Computed values

At the r2SCAN level, Li₂RhH₂ (I4/mmm) shows a V/N of 9.0 Å³ per atom.

At the r2SCAN level, BaCrS₃ (P6₃/mmc) (remark: the magnetic order is undecided) shows a highest magnetic moment on any atom of 2.22 μB, a magnetisation μ_0M of 0.00 T, a Fermi-level spin polarization magnitude of 0.0 % and an energy by which FM order is favored over the best competing order of -4 meV per magnetic atom.